With HSE06 hybrid DFT, we obtain for triclinic Sr3Ca5Mn3Fe5O24 (space group P1) a calculated electronic band gap of 0.00 eV.

With r2SCAN meta-GGA, we obtain for cubic ordered Mo3Ga0.5Al0.5 (space group Pm-3) a real part of the dielectric function at 633 nm of 5.0 and an Im(ε) at 633 nm of 31.

With r2SCAN meta-GGA, we obtain for tetragonal Mn3Pt (space group P-4m2) an elastic tensor component C11 of 162 GPa, an elastic tensor component C12 of 125 GPa, an elastic tensor component C13 of 85.0 GPa, an elastic tensor component C33 of 183 GPa, an elastic tensor component C44 of 96.6 GPa and an elastic tensor component C66 of 112 GPa.

With r2SCAN+U, we obtain for Na2CaPuBr8 (space group P2/m) a volume per atom of 33.4 Å3/atom.

With r2SCAN meta-GGA, we obtain for tetragonal NdIr4B4 (space group P42/n) an average QTAIM atomic volume of Nd of 17.9 Å3, an average QTAIM atomic volume of Ir of 17.5 Å3 and an average QTAIM atomic volume of B of 7.1 Å3.

Calculations on monoclinic Li2YbGeO2S2 (space group C2) with r2SCAN meta-GGA yield a main component V_zz of the EFG tensor at Li of -0.21 ×10²¹ V/m², a (V_xx − V_yy)/V_zz at the Li site of 0.85, an unsigned quadrupole coupling constant (QCC) of Li of 0.207 MHz, a highest nuclear quadrupole resonance frequency of lithium of 0.115 MHz, a main component V_zz of the EFG tensor at Ge of 3.68 ×10²¹ V/m² and a (V_xx − V_yy)/V_zz at the Ge site of 0.55.

With r2SCAN meta-GGA, we obtain for orthorhombic Ti2Rh5P (space group Pbam) a Ti 3d contribution to N(E_F) in states per eV per Ti atom of 0.057, a Rh 4d contribution to N(E_F) in states per eV per Rh atom of 0.12 and a P 3p contribution to N(E_F) in states per eV per P atom of 0.029.

With r2SCAN meta-GGA, we obtain for Ce2VZnAs2O2 (space group P-4m2) an O 2p PDOS per atom integrated over occupied states of 4.7 and an occupied O 2p band center relative to the Fermi level of -4.99 eV.

Calculations on monoclinic ordered Na1.5Li0.5PtO3 (space group C2/m) with r2SCAN meta-GGA yield a calculated electronic band gap of 2.24 eV.

With r2SCAN meta-GGA, we obtain for hexagonal Hf2AlB6 (space group P6/mmm) an unscreened Drude plasma energy of 5.48 eV, a smallest principal value of unscreened ħω_p of 5.34 eV, a first (lowest) plasmon energy of 22.63 eV, an opaque-surface solar absorptance α_sol of 47 %, a VLT (10 nm film) of 25 % and a spectral extent of optical hyperbolicity of 0.00 eV.

With r2SCAN meta-GGA, we obtain for Sc3FeCo2 (space group P4/mmm) an average QTAIM atomic volume of Sc of 11.1 Å3, an average QTAIM atomic volume of Fe of 22.5 Å3 and an average QTAIM atomic volume of Co of 20.6 Å3.

With r2SCAN meta-GGA, we obtain for tetragonal La2PdGa3Al4 (space group P-4m2) an unscreened Drude plasma energy of 2.89 eV, a smallest principal value of unscreened ħω_p of 2.00 eV, a first (lowest) plasmon energy of 13.71 eV, a LSPR quality factor −ε′/ε″ (λ = 633 nm) of 0.08, an opaque-surface solar absorptance α_sol of 39 % and a VLT (10 nm film) of 17 %.

With r2SCAN meta-GGA, we obtain for Ta11Ru (space group Immm) an interband imaginary permittivity ε″ at 3 eV of 16 and an interband imaginary permittivity ε″ at 5 eV of 13.

With r2SCAN meta-GGA, we obtain for monoclinic Hf2TiFe2Pd2As4 (space group Pm) a main component V_zz of the EFG tensor at Ti of -1.92 ×10²¹ V/m², a (V_xx − V_yy)/V_zz at the Ti site of 0.06, an unsigned quadrupole coupling constant (QCC) of Ti of 11.4 MHz and a highest nuclear quadrupole resonance frequency of titanium of 2.45 MHz.

Calculations on Ag2BiScSe4 (space group P2/m) with r2SCAN meta-GGA yield an elastic tensor component C46 of -4.1 GPa.

With r2SCAN+rVV10, we obtain for Pb7PoBr12 (space group R-3) a Br 4p-band center vs. VBM (occupied states) of -2.02 eV.